Simulation summary

## Mg3Ga, (111) thin film, approx. thickness 12 Å, Sn instead of the outermost Ga
GGA-PBEsol results
average nearest-neighbor distance ⟨dNN⟩: 3.029 Å
thickness excluding van der Waals radii: 10.16 Å
distance from a substituent to the closest unsubstituted atom of the slab: 3.050 Å

## Au3Ag7Zn (P3, no. 143)
r²SCAN results
remark: doubtful
near-Fermi-level density of states (DOS, window half-width ≈ 0.4 eV): 0.237 states/eV per atom

## Ca3N2 (P-3m1), (11-20) surface, 7.7 Å film
GGA-PBEsol results
ionisation energy: 2.8 eV

## W2MoGe2Si4 (I4mm, no. 107), (1 1 0)-oriented surface, 9.1 Å thick film
rev-vdW-DF2 results
workfunction: 4.5 eV

## Ga4AlP3As2 (R3m, no. 160), Cd substitutional on Ga (site 1 of 4), 1 out of 16
WC results
remark: doubtful: it includes the strain energy of another functional's geometry
substitution energy: 1.3 eV

## Pb2GeBr6 (C2/m, no. 12)
r2SCAN+rVV10 results
calculated bandgap energy: 2.2 eV

## SrCaNi4Sn2 (P-6m2)
rev-vdW-DF2 results
near-Fermi-level density of states (DOS, window half-width ≈ 0.4 eV): 0.665 states/eV per atom

## LaNi2In (P6_3/mmc, no. 194), (11-20)-oriented surface, 11.0 Å thick film
GAM results
near-Fermi-level density of states (DOS, window half-width ≈ 0.2 eV): 0.771 states/eV per atom

## Co3CuS8 (R-3, no. 148), Te substitutional on S (next to 3 Co and 1 S), 1 out of 16
r2SCAN+SOC results
near-Fermi-level density of states (DOS, window half-width ≈ 0.4 eV): 0.548 states/eV per atom

## Ta2W3Mo2 (C2/m), neutral Mo-on-W antisite (8-fold site), 28-atom cell, from the pure elements
r²SCAN results
formation enthalpy: -0.1 eV

## Ta4Mo (I4/mmm, no. 139), (1 0 1)-oriented surface, 9.5 Å thick film
DFT-LDA results
near-Fermi-level density of states (DOS, window half-width ≈ 0.2 eV): 1.041 states/eV per atom

## Mg3Ag2Ga9 (Immm, no. 71)
HSE results
near-Fermi-level density of states (DOS, window half-width ≈ 0.4 eV): 0.247 states/eV per atom

## Sc3In2AlN6 (Pm), neutral N vacancy (site 6 of 6), 48-atom cell, from the pure elements
PET-OMat-S (machine-learned potential) results
formation enthalpy: 1.5 eV

## SrAg2Zn (R3m, no. 160), neutral interstitial H, periodic cell with 32 atoms
r²SCAN results
near-Fermi-level density of states (DOS, window half-width ≈ 0.4 eV): 0.399 states/eV per atom

## Sr2CdPAs (Cmc2_1, no. 36), (1 1 0)-oriented surface, 12.6 Å thick film
r2SCAN+D4 results
calculated bandgap energy: 0.9 eV

## Hf5N4 (I4/m, no. 87), (1 0 1)-oriented surface, 11.5 Å thick film
PET-OMAD-S (machine-learned potential) results
surface energy γ: 2.3 J m-2

## LuScO2 (R-3m), S substituting for O, 3.12% S
HSE results
remark: doubtful
calculated E_gap (HOMO-LUMO): 0.000 eV

## Al2InSi3C3N3 (P31m, no. 157)
HSE results
hole conductivity effective mass (directional harmonic mean): 0.691 m_e
mixing energy relative to AlSiCN and InSiCN in the P3m1 structure: -15.72 meV per atom

## BaWO4 (C2/c, no. 15), Nb substitutional on W, 1 out of 4
DFT-LDA results
remark: doubtful: it includes the strain energy of another functional's geometry
substitution energy: 1.4 eV

## BaSrZn2Sn2 (P-3m1, no. 164), (11-20)-oriented surface, 6.9 Å thick film
optB88-vdW results
remark: doubtful: it includes the strain energy of another functional's geometry
surface energy γ: 0.8 J m-2

## Ba2TaAs3 (Cmcm, no. 63)
N12-SX results
near-Fermi-level density of states (DOS, window half-width ≈ 0.4 eV): 0.211 states/eV per atom

## ZrMoSi (Pnma, no. 62), (0 1 0)-oriented surface, 5.2 Å thick film
r²SCAN results
surface energy γ: 2.7 J m-2

## ilmenite ZnSnO3, As substitutional on Sn, 1 out of 8
HSE results
substitution energy: 2.7 eV

## KNa2P (Pmmn, no. 59), (1 0 0)-oriented surface, 19.6 Å thick film
HSE12 results
ionisation energy: 3.6 eV

## ordered Mg0.5Cd0.5S (Pmmn, no. 59), (0 1 0)-oriented surface, 15.9 Å thick film
HSE results
conduction band minimum below the vacuum level: 3.5 eV

## Sr2Mn2SnO8 (C2/m, no. 12), (1 1 0)-oriented surface, 15.5 Å thick film
HSE results
surface energy γ: 0.8 J m-2

## TiW7 (Im-3m, no. 229), Mg substitutional on Ti, 1 out of 4
GGA-PBEsol results
substitution energy: 2.8 eV

## YScAgHg3 (P1, no. 1)
GGA-PBEsol results
remark: doubtful: the cells may differ in a second way, such as a distortion that only some of them made, so their differences needn't come from the stated change
average nearest-neighbor distance ⟨dNN⟩: 2.901 Å
Ag–neighbour distance averaged over the 10 closest atoms: 3.018 Å
Hg–neighbour distance averaged over the 10 closest atoms: 3.077 Å

## BiIn3Te6 (P2_1/m, no. 11), nanosheet, number of layers: 1
r2SCAN+D3(BJ) results
formation energy from the elements: -0.3 eV/atom

## CaZn2Al2 (P4/nmm)
DFT-LDA results
remark: doubtful
near-Fermi-level density of states (DOS, window half-width ≈ 0.2 eV): 0.337 states/eV per atom

## Zr2CoRuSi2 (C2/m, no. 12)
SevenNet-l3i5 (machine-learned potential) results
average volume per atom: 16 Å³ per atom

## Nb2Te (P4/nmm, no. 129)
rVV10 results
near-Fermi-level density of states (DOS, window half-width ≈ 0.4 eV): 0.720 states/eV per atom